DFT results

niobium phosphide in #109, biaxially strained by -3% in the (110) plane | GGA-PBE | unit-cell parameter a: 3.316 Å | cell length c: 11.09 Å | mass density: 6.753 g/cc | mean nearest-neighbor separation: 2.465 Å | smallest first-neighbour distance of phosphorus: 2.465 Å | maximum distance from P to its first-shell neighbors: 2.561 Å; vs measured: unstrained NbP (tetragonal, I41md): density 6.5 g/cm³ (298 K); unstrained NbP (β, NbAs type, I41md): a = 3.334, c = 11.378 Å
β-Sn3N4 in P63/m | GGA-PBEsol | unit-cell parameter a: 8.833 Å | cell length c: 3.435 Å | mass density: 5.897 g/cc | mean nearest-neighbor separation: 2.030 Å; vs measured: Sn3N4 (γ, spinel, Fd-3m): density 7.42 g/cm³